DFT results

[DFT (PBEsol)] orthorhombic SnNi4Si3 (space group Cmm2): ρ_calc = 7.210 g/cm3, average nearest-neighbor distance ⟨dNN⟩ = 2.357 Å, lattice constant a = 6.168 Å, unit cell dimension b = 6.726 Å, length of lattice vector c = 4.860 Å, average distance from the Sn site to its 10 nearest neighbors = 2.592 Å